Calculated properties

According to transition-state theory on optB88-vdW//r²SCAN+rVV10, the reaction O-H* + Ge2H6 → O-GeH3* + GeH4 on amorphous HfO₂ surface with an OH density of 6.7 nm⁻² (1.19 nm² slab cell, gas phase at 10 Pa) (remark: r2SCAN+rVV10 missed its lab check on sticking probabilities; a higher saddle may lie on the way; an approximate top, which may be no true saddle; one patch of a glass that a learned potential made) has an Arrhenius activation energy of the reaction from the adsorbed state at 250 °C of 0.97 eV, a log10 of the first-order rate constant for reaction of the adsorbed species, in s⁻¹, at 250 °C of 1.5, a log10 of the reverse rate constant in s⁻¹ at 250 °C of 2.8 and a log10 γ (γ = reaction probability per collision) at 250 °C of -8.3.